Calculated properties

B2GP-PLYP-D3(BJ)//ωB97X-D3(BJ) run on gas-phase dissociative ionization e⁻ + CF3CH=CHF → CF3 + CHF=CH⁺ (rearranged) + 2 e⁻, parent molecule: (E)-1,3,3,3-tetrafluoropropene (remark: this method's mean absolute error is over its lab check's limit) finished: thermochemical threshold energy at 0 K = 13.35 eV
B2GP-PLYP-D3(BJ)//ωB97X-D3(BJ) run on the gas-phase dissociative ionization e⁻ + ScFCl2 → ScFCl + Cl⁺ + 2 e⁻ (remark: not checked against measurements) finished: thermochemical threshold energy at 0 K = 18.12 eV
ωB97M-V//ωB97X-D3(BJ) run on the gas-phase dissociative ionization e⁻ + TaOI2 → TaOI + I⁺ + 2 e⁻ (remark: not checked against measurements; includes a large, rough spin-orbit shift; a ground state's spin is unsure) finished: thermochemical threshold energy at 0 K = 14.03 eV
r2SCAN-D4//ωB97X-D3(BJ) run on electron-impact ion-pair formation from gas-phase GaF₃(CO) giving GaF₂(CO)⁺ and F⁻ (remark: not checked against measurements) finished: thermochemical threshold energy at 0 K = 10.26 eV
ωB97M-V//ωB97X-D3(BJ) run on gas-phase ion-pair formation e⁻ + 4-FC6H4NH2 → C6H6N⁺ (SMILES Nc1cc[c]cc1) + F⁻ + e⁻, parent molecule: 4-fluoroaniline (remark: not checked against measurements) finished: thermochemical threshold energy at 0 K = 9.71 eV
PBE0-D3(BJ)//ωB97X-D3(BJ) run on gas-phase ion-pair formation e⁻ + RuCpCl(CO)2 → RuCpCl(CO)⁻ + CO⁺ + e⁻ (remark: not checked against measurements) finished: thermochemical threshold energy at 0 K = 13.91 eV
CCSD(T)//ωB97X-D3(BJ) run on the gas-phase ion-pair formation e⁻ + c-C3F6O → C3F5O⁺ (SMILES FC(F)(F)[C]1OC1(F)F) (rearranged) + F⁻ + e⁻, parent molecule: hexafluoropropylene oxide (remark: not checked against measurements) finished: thermochemical threshold energy at 0 K = 10.06 eV
ωB97M-V//ωB97X-D3(BJ) run on the gas-phase ion-pair formation e⁻ + SbCl3(NH3) → SbCl2(NH3)⁺ + Cl⁻ + e⁻ (remark: not checked against measurements) finished: thermochemical threshold energy at 0 K = 6.37 eV
B2GP-PLYP-D3(BJ)//ωB97X-D3(BJ) run on gas-phase dissociative electron attachment e⁻ + Hf(NH2)2(NMe2) → Hf(NH2)2⁻ + NMe2 (remark: not checked against measurements) finished: thermochemical threshold energy at 0 K = 3.78 eV
B2GP-PLYP-D3(BJ)//ωB97X-D3(BJ) run on electron-impact ion-pair formation from gas-phase CHF₂Cl giving CHFCl⁺ and F⁻ (remark: not checked against measurements) finished: thermochemical threshold energy at 0 K = 10.00 eV
CCSD(T)//ωB97X-D3(BJ) run on dissociative electron attachment to gas-phase MoI₃ yielding I⁻ and MoI₂ (remark: not checked against measurements) finished: thermochemical threshold energy at 0 K = -0.38 eV
B2GP-PLYP-D3(BJ)//ωB97X-D3(BJ) run on gas-phase dissociative electron attachment e⁻ + iPr-fmd → (CH3)2CHNCHN + iPr⁻, parent molecule: the neutral radical of the N,N'-diisopropylformamidinato ligand (remark: not checked against measurements) finished: thermochemical threshold energy at 0 K = 3.54 eV
r2SCAN-D4//ωB97X-D3(BJ) run on reaction Ga(NCO)(g) + e⁻ → Ga⁺(g) + NCO⁻(g) + e⁻ (remark: not checked against measurements) finished: thermochemical threshold energy at 0 K = 7.39 eV
ωB97M-V//ωB97X-D3(BJ) run on the gas-phase dissociative electron attachment e⁻ + CH2CN → CHCN + H⁻, parent molecule: cyanomethyl radical (remark: not checked against measurements) finished: thermochemical threshold energy at 0 K = 3.63 eV
PBE0-D3(BJ)//ωB97X-D3(BJ) run on gas-phase dissociative ionization e⁻ + Mo(iPrCp) → Mo + iPrCp⁺ (rearranged) + 2 e⁻ (remark: not checked against measurements) finished: thermochemical threshold energy at 0 K = 9.14 eV
PBE0-D3(BJ)//ωB97X-D3(BJ) run on the gas-phase dissociative ionization e⁻ + BI → B + I⁺ + 2 e⁻ (remark: not checked against measurements) finished: thermochemical threshold energy at 0 K = 13.84 eV
CCSD(T)//ωB97X-D3(BJ) run on electron-impact ion-pair formation from gas-phase GeF₂Br giving GeF₂⁺ and Br⁻ (remark: not checked against measurements) finished: thermochemical threshold energy at 0 K = 9.34 eV
B2GP-PLYP-D3(BJ)//ωB97X-D3(BJ) run on the gas-phase dissociative electron attachment e⁻ + AlBr3(thf) → AlBr2(thf) + Br⁻, thf: tetrahydrofuran (remark: not checked against measurements) finished: thermochemical threshold energy at 0 K = 1.35 eV
PBE0-D3(BJ)//ωB97X-D3(BJ) run on fragmentation of an isolated Co(CO)(NO)(OH₂) molecule into Co(CO)(NO)⁻ and H₂O upon electron attachment (remark: not checked against measurements) finished: thermochemical threshold energy at 0 K = -0.80 eV
r2SCAN-D4//ωB97X-D3(BJ) run on gas-phase EI fragmentation pathway SbOF₃ + e⁻ → SbF₃ + O⁺ + 2e⁻ (remark: not checked against measurements) finished: thermochemical threshold energy at 0 K = 15.70 eV
B2GP-PLYP-D3(BJ)//ωB97X-D3(BJ) run on gas-phase dissociative ionization e⁻ + CoCp(C2H4) → Co(C2H4)⁺ + Cp + 2 e⁻ (remark: not checked against measurements; spin-contaminated) finished: thermochemical threshold energy at 0 K = 9.61 eV
ωB97M-V//ωB97X-D3(BJ) run on gas-phase dissociative electron attachment e⁻ + SbH2(OMe) → SbH(OMe) + H⁻ (remark: not checked against measurements) finished: thermochemical threshold energy at 0 K = 1.96 eV
CCSD(T)//ωB97X-D3(BJ) run on gas-phase EI fragmentation pathway CrO₂(NH₂)₂ + e⁻ → CrO(NH₂)₂ + O⁺ + 2e⁻ (remark: not checked against measurements; some of this molecule's thresholds have a large triples correction; a structure keeps a stray imaginary mode) finished: thermochemical threshold energy at 0 K = 18.74 eV
r2SCAN-D4//ωB97X-D3(BJ) run on gas-phase dissociative ionization e⁻ + Hf(NMe2)(OH) → Hf(NMe2)⁺ + OH + 2 e⁻ (remark: not checked against measurements) finished: thermochemical threshold energy at 0 K = 11.29 eV